Simulation summary

## rhombohedral Au2Cu3(0001) slab (No. 166), 3.6 Å film
r2SCAN+rVV10 results
remark: doubtful: the k-mesh, or the interpolation on it, may be too coarse
DOS within ~0.2 eV of EF: 0.476 states/eV per atom

## tetragonal LaRhGa (No. 129)
r2SCAN+D3(BJ)+SOC results
DOS within ~0.2 eV of EF: 0.730 states/eV per atom

## rhombohedral Ti3W4(0001) slab (No. 166), 12.7 Å film
BEEF-vdW results
DOS within ~0.2 eV of EF: 0.992 states/eV per atom

## CoNiCuAl2 (P3m1), (11-20) surface, 5.9 Å film
vdW-DF2 results
DOS within ~0.2 eV of EF: 0.796 states/eV per atom

## orthorhombic HfZr2Rh3 (No. 71)
OFR2 results
DOS within ~0.2 eV of EF: 0.459 states/eV per atom

## hexagonal Ta2RuN3(10-10) slab (No. 189), 8.9 Å film
HSE12 results
DOS within ~0.2 eV of EF: 0.246 states/eV per atom

## orthorhombic KSr2RuO5(010) slab (No. 71), 12.2 Å film
DFT-PBEsol results
remark: not the ground state
DOS within ~0.2 eV of EF: 0.365 states/eV per atom
DOS spin polarization near EF: 31.97 %
maximum site-projected spin moment: 1.271 μB

## Ta2MoS5Se (Cm)
r2SCAN+D3(BJ) results
DOS within ~0.2 eV of EF: 0.581 states/eV per atom